Simulation summary

Sr3V2O5H2 (Immm), N_O defect (site 1 of 3), 5% N by DFT (r2SCAN) (remark: not the ground state) => lattice parameter a 3.657 Å, lattice parameter b 3.892 Å, c lattice constant 20.73 Å, doped-site bond distance d_avg, averaged over the 2 nearest neighbours 1.864 Å, relative change in volume per atom -0.127 %
Ta3W3B4 (Cm), N substituting for B (site 1 of 3), 1 in 12 by SevenNet-l3i5 (machine-learned potential) => energy of substitution 1.5 eV
SrCa5Ag6 (P2/m), neutral V_Ag defect (next to 6 Ag, 6 Ca and 2 Sr), 24-atom cell, from the pure elements by r2SCAN+rVV10 => formation energy 0.6 eV
CuPN2 (I-42d), Bi substituting for P, 1 in 8 by BLYP (remark: doubtful: it includes the strain energy of another functional's geometry) => energy of substitution 5.7 eV